[r²SCAN] K2TiO3 [Cmcm], V substituting for Ti, 1 in 6: net μ_spin per cell = 1 Bohr magnetons, maximum site-projected spin moment = 0.760 Bohr magnetons
[GGA-PBEsol] BaO3Ti [P21/m, No. 11], cesium substitutional on barium, site fraction 1/6: net μ_spin per cell = 1 Bohr magnetons, maximum site-projected spin moment = 0.340 Bohr magnetons
[PBEsol+U] LaO4V [P21/c, No. 14], indium substitutional on vanadium, In doping level: 25% (remark: doubtful: the moment doesn't fit the electron count, so bands are partly filled on this k-mesh): net μ_spin per cell = 0.945 Bohr magnetons, maximum site-projected spin moment = 0.647 Bohr magnetons
[HSE] Cl2Mn2S [C2/m, No. 12], neutral vacancy on the chlorine sublattice, periodic cell with 30 atoms (remark: doubtful): net μ_spin per cell = 0.000 Bohr magnetons, maximum site-projected spin moment = 4.505 Bohr magnetons
[DFT-LDA] O5Pb3Ti [P21, No. 4], silver substitutional on lead (site 2 of 3), Ag doping level: 8.33%: net μ_spin per cell = 1 Bohr magnetons, maximum site-projected spin moment = 0.386 Bohr magnetons
[TASK] delafossite CuGaO2 [R-3m, No. 166], molybdenum substitutional on gallium, Mo doping level: 25%: net μ_spin per cell = 3 Bohr magnetons, maximum site-projected spin moment = 2.551 Bohr magnetons
[AM05] Ca2GeO4 [Fddd, No. 70], aluminum substitutional on germanium, site fraction 1/6: net μ_spin per cell = 1 Bohr magnetons, maximum site-projected spin moment = 0.189 Bohr magnetons
[GGA-PBEsol] Ba2MnO3 [C2/c], Sr substituting for Ba (site 2 of 2), 1 in 8 (remark: not the ground state): net μ_spin per cell = 20 Bohr magnetons, maximum site-projected spin moment = 3.796 Bohr magnetons
[HSE] Sc2In3AlN6 [Pmm2], neutral Sc vacancy (site 2 of 2), 48-atom cell (remark: doubtful): net μ_spin per cell = 3 Bohr magnetons
[PBEsol+D3(BJ)] AlBiO4 [Cmmm, No. 65], neutral aluminum antisite on the bismuth site, periodic cell with 24 atoms (remark: doubtful: the moment doesn't fit the electron count, so bands are partly filled on this k-mesh): net μ_spin per cell = 1.788 Bohr magnetons, maximum site-projected spin moment = 0.605 Bohr magnetons
[vdW-DF2] SiTe2 [C2/c, No. 15], niobium substitutional on silicon, site fraction 1/12: net μ_spin per cell = 0.978 Bohr magnetons, maximum site-projected spin moment = 0.584 Bohr magnetons
[DFT-LDA] F2ILa [R-3m, No. 166], neutral vacancy on the fluorine sublattice (6-fold site), periodic cell with 32 atoms: net μ_spin per cell = 1 Bohr magnetons, maximum site-projected spin moment = 0.334 Bohr magnetons
[r²SCAN] AuInCr4S8 [F-43m], neutral In-on-Cr antisite, 28-atom cell: net μ_spin per cell = 21 Bohr magnetons, maximum site-projected spin moment = 2.906 Bohr magnetons
[GGA-PBEsol] Na2NbS4V [P-6m2, No. 187], hafnium substitutional on vanadium, site fraction 1/4 (remark: doubtful): net μ_spin per cell = 0.123 Bohr magnetons, maximum site-projected spin moment = 0.034 Bohr magnetons
[WC] In2AlN3 [R3], neutral Al vacancy (site 1 of 2), 24-atom cell: net μ_spin per cell = 3 Bohr magnetons, maximum site-projected spin moment = 0.504 Bohr magnetons
[r²SCAN] As5Ga4In4P3 [P3m1, No. 156], neutral indium antisite on the arsenic site (site 3 of 5), periodic cell with 48 atoms (remark: doubtful): net μ_spin per cell = 0.248 Bohr magnetons, maximum site-projected spin moment = 0.025 Bohr magnetons
[WC] Cl3Rb [P-1, No. 2], selenium substitutional on chlorine (site 2 of 3), site fraction 1/18: net μ_spin per cell = 1 Bohr magnetons, maximum site-projected spin moment = 0.700 Bohr magnetons
[r²SCAN+D3(BJ)-ATM] wurtzite CdTe [P63mc, No. 186], iridium substitutional on cadmium, site fraction 1/18: net μ_spin per cell = 3 Bohr magnetons, maximum site-projected spin moment = 1.508 Bohr magnetons
[r²SCAN] NaSr2RuO6 [P21/c], neutral O vacancy (site 2 of 3), 40-atom cell: net μ_spin per cell = 6 Bohr magnetons, maximum site-projected spin moment = 0.953 Bohr magnetons
[GGA-PBEsol] Na2BaMgP2O8 [P-3], N substituting for O (5-fold site), 1 in 24: net μ_spin per cell = 1 Bohr magnetons, maximum site-projected spin moment = 0.500 Bohr magnetons
[r²SCAN+rVV10] Ag2MnF5 [C2/c], Mg substituting for Ag, 1 in 8: net μ_spin per cell = 1 Bohr magnetons, maximum site-projected spin moment = 4.345 Bohr magnetons
[r²SCAN] Ge2O8SiSn [Cmmm, No. 65], neutral vacancy on the germanium sublattice, periodic cell with 24 atoms: net μ_spin per cell = 4 Bohr magnetons, maximum site-projected spin moment = 0.522 Bohr magnetons
[WC] La2MoO6 [P21/c, No. 14], niobium substitutional on molybdenum, site fraction 1/4: net μ_spin per cell = 0.995 Bohr magnetons, maximum site-projected spin moment = 0.220 Bohr magnetons
[GGA-PBEsol] CuInAl4O8 [F-43m], neutral Al vacancy, 28-atom cell: net μ_spin per cell = 3 Bohr magnetons, maximum site-projected spin moment = 0.686 Bohr magnetons